First-principles data

[HSE06] rhombohedral AuBa2O2I (space group R-3m, #166), (11-20) slab, 4.3 Å thick layer: calculated smallest direct gap = 3.312 eV
[r2SCAN-L] cubic BiTi3 (space group Pm-3n, #223): density of states within about 0.4 eV of the Fermi level = 1.499 states/eV per atom
[HSEsol] orthorhombic LiRbCl2 (space group Cmcm, #63), (100) slab, 10.2 Å thick layer (remark: doubtful: it includes the strain energy of another functional's geometry): surface energy = 0.3 J/m²
[HSE06] tetragonal Cs4O5At (space group I4, #79), F substitutional on O (site 2 of 2), substitution level 1/15: density of states within about 0.4 eV of the Fermi level = 0.183 states/eV per atom
[HSE06+D3(BJ)] monoclinic PtTe2 (space group C2/m, #12), 2D sheet, 1 layer thick (remark: doubtful: this k-mesh is coarse for a metal): electron affinity = 4.0 eV
[HSE12s] double perovskite MnCoY2O6, (010) slab, 5.6 Å thick layer: calculated band gap = 2.6 eV
[PBEsol] Nb3CoC4 (space group Pm-3m): volume = 10 Å³ per atom
[PBEsol] tetragonal Al5Ni2PtCo2 (space group P4/mmm, #123), (110) slab, 8.0 Å thick layer: work function = 4.9 eV
[LDA] tetragonal NiCr4V5 (space group P4/mmm, #123), (101) slab, 8.5 Å thick layer (remark: doubtful: it includes the strain energy of another functional's geometry): surface energy = 3.5 J/m²
[r2SCAN+rVV10] hexagonal Al5Co2 (space group P63/mmc, #194), Ag substitutional on Co (12-fold site), substitution level 1/8: density of states within about 0.4 eV of the Fermi level = 0.277 states/eV per atom
[HSE03] trigonal TaZr2Hf3N6 (space group P3m1, #156): density of states within about 0.4 eV of the Fermi level = 0.240 states/eV per atom
[r2SCAN] Mg3Cd2HgS6 (space group Cm), neutral S vacancy (site 3 of 6), 36-atom cell, from the pure elements: defect formation energy = 4.0 eV
[r2SCAN] rhombohedral CuNO3 (space group R-3c, #167), Ag substitutional on Cu, substitution level 1/8: substitution energy = 0.3 eV
[PET-MAD-S 1.6+D3(BJ) (machine-learned potential)] tetragonal Sc4YN5 (space group I4/m, #87), (100) slab, 10.8 Å thick layer: surface energy = 2.1 J/m²
[r2SCAN] thortveitite-type Sc2Ge2O7 (space group C2/m), V substituting for Ge, 12.5% V: net spin moment of the cell = 1 μB, largest spin moment on one atom = 0.778 μB
[HSE06] orthorhombic Mg3S2Se (space group Immm, #71), (010) slab, 13.2 Å thick layer: mean distance to the nearest neighbour = 2.584 Å, distance between the film's outermost nuclei = 10.91 Å, shortest distance between two atoms = 2.513 Å
[HSE06] K2ScTlCl6 (space group R3), Rb substituting for K (site 1 of 2), 1 in 8 (remark: doubtful: it includes the strain energy of another functional's geometry): substitution energy = 0.0 eV
[vdW-DF2] tetragonal AuRh3La2Sb4 (space group P-4m2, #115), neutral Rh-on-Sb antisite (site 3 of 3), 30-atom supercell, elemental reference states (remark: doubtful: it includes the strain energy of another functional's geometry): defect formation energy = 0.9 eV
[OFR2] orthorhombic Ti2Zr4Ge3 (space group Amm2, #38): density of states within about 0.4 eV of the Fermi level = 0.735 states/eV per atom
[HISS] trigonal ZnCuIrY3Mg3 (space group P3, #143), neutral Mg-on-Y antisite, 27-atom supercell: density of states within about 0.4 eV of the Fermi level = 0.585 states/eV per atom
[PBEsol] orthorhombic YAsS (space group Pnma, #62), Se substitutional on S, substitution level 1/16: calculated gap between filled and empty levels = 0.000 eV
[r2SCAN+rVV10] RhMn3Te8 (space group R-3m): net moment = 0.7 μB per atom
[PBEsol] SnHf2, (001) slab, thickness ≈ 14 Å: lattice constant a = 3.638 Å, mean distance to the nearest neighbour = 2.995 Å, height between the outermost atoms = 12.51 Å
[rVV10] monoclinic SrSO3 (space group P21/m, #11), (010) slab, 10.5 Å thick layer: ionization potential = 5.9 eV
[MS0] orthorhombic TiBaO3 (space group C2221, #20), Fe substitutional on Ti (site 1 of 2), substitution level 1/6 (remark: doubtful: it includes the strain energy of another functional's geometry): substitution energy = 6.1 eV
[HSEsol] monoclinic SnCoHf2 (space group P21/m, #11), (100) slab, 10.9 Å thick layer: calculated band gap = 0.0 eV
[PBEsol] monoclinic Al6PAs2Sb3 (space group Cm, #8): hole mass (harmonic mean over directions) = 0.215 m_e
[PBEsol] monoclinic Ga10AgLa2 (space group C2/m, #12), neutral Ga vacancy (site 3 of 4), 26-atom supercell: density of states within about 0.4 eV of the Fermi level = 0.335 states/eV per atom
[HISS] orthorhombic BiSnAu2 (space group Pmmn, #59): density of states within about 0.2 eV of the Fermi level = 0.348 states/eV per atom
[PBEsol] cubic Ga4InCuO8 (space group F-43m, #216): density of states within about 0.4 eV of the Fermi level = 0.468 states/eV per atom, spin polarisation near the Fermi level = -12.17 %, largest spin moment on one atom = 0.098 μB
[HSE06] tetragonal Ti2TaO6 (space group P42/mnm, #136) (remark: doubtful): calculated band gap = 0.8 eV
[SevenNet-l3i5 (machine-learned potential)] hexagonal CoSr3C3N3 (space group P63/m, #176): volume = 18 Å³ per atom